Calculated properties

[DFT-r2SCAN] non-crystalline In–Ga–Zn oxide with [In]:[Ga]:[Zn] = 10:1:1, In atom (bonded to 6 O; to 7 O without the defect; 2.39 Å from the defect) at an O vacancy (charge +2; the missing O was bonded to 2 In and 1 Ga; nearest metals Ga at 2.1 Å, In at 2.4 Å, In at 2.4 Å, Zn at 2.9 Å and In at 3.5 Å) (remark: not checked against measurements; a learned potential made the glass; without the cell's charged background, about 0.2 eV higher per unit of positive charge; with the core hole its sign may differ): In 1s binding energy shift in the initial-state approximation, relative to the In mean in the pristine film = -0.46 eV, In 1s BE shift (initial state only, same atom, defective minus pristine) = -0.29 eV
[r2SCAN on HSE06 geometries] β-Ga2O3 (C2/m), Te on O's site, charge +1, spin 1/2, on the O site with 3 Ga at a mean 1.91 Å, about Cs symmetry, nucleus: Ga with 5 O at 1.90 to 2.14 Å and 1 Te at 2.53 Å, 2.53 Å from the atom with the most spin, mean of 2 alike (remark: this charge is never the stable one): ⁶⁹Ga quadrupole coupling constant = -20.7 MHz, atomic spin population (Voronoi partitioning) = 0.016 electrons
[RPBE on rescaled r2SCAN geometries] Ir (Fm-3m), cleavage through a sheet of interstitial H in the (100) plane, 13.54 H per nm² or 1 per primitive cell of the plane, neutral cell, cut between atomic planes 1.92 Å apart (remark: not checked against measurements): Griffith work of fracture after relaxation (both fracture surfaces together) = 1.668 J/m²
[DFT-r2SCAN] Bi-substituted ZnO (P63mc, Zn-site dopant fraction 6.25%, dopant concentration 2.6×10²¹ cm⁻³), periodic dopants in charge state q = 0, undoped lattice parameters from r2SCAN, w/o SOC (remark: not checked against measurements): Ē(Bi p, CB) − E_VBM = 3.94 eV, bottom of the Bi p level in the conduction band (above the valence band edge) = 3.44 eV, top of the Bi p level in the conduction band above the valence band edge = 4.76 eV, Bi p level filling (conduction band) = 0.0 %, share on Bi of the Bi p level in the conduction band = 36 %
[DFT-r2SCAN] polar orthorhombic (Pca21) Hf0.75Zr0.25O2 with Si on 3.12% of the cation sites, stress-free, one quasi-random Hf23Zr8SiO64 cell, single domain, axis 1 the long one and 3 along the polarization as counted from fluorite (remark: not checked against measurements): e33 = -1.54 C/m2, e31 = -2.28 C/m2, e32 = -1.53 C/m2, e15 = -0.52 C/m2, e24 = 0.87 C/m2
[DFT-HSE06] zinc-blende GaSb (F-43m), interstitial Au (remark: a lower state may be missing; this method missed its lab check): highest stable defect charge state = 1 e, lowest stable charge state = 0.00 e
[r2SCAN ΔSCF on HSE06 geometries] all-amorphous Al₂O₃-on-InGaZn₄O₇ stack, O atom (bonded to 3 Al at 1.73 to 2.00 Å; 2.4 Å from the defect's centre; 2.1 Å into the amorphous Al2O3 from the interface) at Zn on Al's site (charge -1; 0.2 Å into the amorphous InGaZn4O7 from the interface) in a stack (remark: atoms' shifts narrowly missed their lab check; one small model of the interface): E_B(O 1s, with defect) − E_B(O 1s, same atom without defect) = -0.73 eV
[LAK on r2SCAN geometries] non-crystalline In–Ga–Zn oxide with [In]:[Ga]:[Zn] = 2:3:1, Ga atom (bonded to 6 O; to 5 O without the defect; 3.89 Å from the defect) at an O vacancy holding one H (charge -1; as H on metal; the missing O was bonded to 2 In and 2 Ga; nearest metals Ga at 1.8 Å, In at 2.4 Å, Ga at 2.5 Å, In at 3.1 Å and In at 3.3 Å) (remark: such values missed their lab check; a learned potential made the glass; it may ionize in a larger cell; metals trap two of the electrons, and in HSE06 such forms are almost never as stable as charge +1): C_Q(⁷¹Ga) = 10.9 MHz
[transition-state theory on RPBE with r2SCAN+rVV10's prefactor] single Bi adatom at a close-packed step of Pt(100) (remark: the same calculation in r2SCAN+rVV10 missed its lab check on barriers; the prefactor is assumed, and may be tenfold off): frequency per pathway of exchange descent at the step edge at 25 °C = 1.8e-09 s⁻¹, frequency per pathway of exchange descent at the step edge at 100 °C = 3e-05 s⁻¹, frequency per pathway of exchange descent at the step edge at 250 °C = 1.9 s⁻¹, frequency per pathway of exchange descent at the step edge at 400 °C = 900 s⁻¹
[PBEsol on HSE06 geometries] monoclinic hafnium oxide, Al_Hf–Cuᵢ complex, charge -1, spin 1/2, about C1 symmetry, nucleus: Cu with 2 O at 1.92 to 1.95 Å, 1 Al at 2.53 Å and 3 Hf at 2.60 to 2.84 Å, part of the defect and with the most spin (remark: transition-metal guests' couplings missed their lab check; this charge is never the stable one): A_iso(⁶³Cu) = 1743 MHz, ⁶³Cu anisotropic hyperfine constant b (A∥ = a + 2b) = 45.9 MHz
[HSE06 on r2SCAN geometries] non-crystalline In–Ga–Zn oxide with [In]:[Ga]:[Zn] = 1:3:6, Zn atom (bonded to 5 O; to 4 O without the defect; 3.68 Å from the defect) at an O vacancy holding one H (charge -1; as H on metal; the missing O was bonded to 1 Ga and 2 Zn; nearest metals Ga at 1.8 Å, Zn at 1.9 Å, Zn at 2.5 Å, Ga at 2.9 Å and Zn at 3.4 Å) (remark: such values missed their lab check; a learned potential made the glass; it may ionize in a larger cell; metals trap two of the electrons, and in HSE06 such forms are almost never as stable as charge +1): ⁶⁷Zn C_Q = 12.4 MHz
[optB86b-vdW on r2SCAN geometries] titanium nitride (Fm3̄m, #225), solute Sb atoms, chemical-potential range limited by precipitation of the pure elements or by vacancies forming spontaneously, without other compounds as competing phases (remark: the same calculation in r2SCAN missed its lab check): equilibrium activation energy Q for diffusion via Ti vacancies in the Ti-rich limit, measured from its lowest-energy site = 5.87 eV, Ti-rich equilibrium activation enthalpy of diffusion via V_N, with its most stable site as the zero of energy = 3.53 eV, N-rich equilibrium activation enthalpy of diffusion via V_Ti, with its most stable site as the zero of energy = 3.36 eV, equilibrium activation energy Q for diffusion via N vacancies in the N-rich limit, measured from its lowest-energy site = 11.07 eV